Computed values

Within DFT-PBEsol, La5As4S [I4/mmm, No. 139] is found to have a frequency of the lowest Γ-point optical mode (negative values denote imaginary frequencies) of 43.07 cm^-1.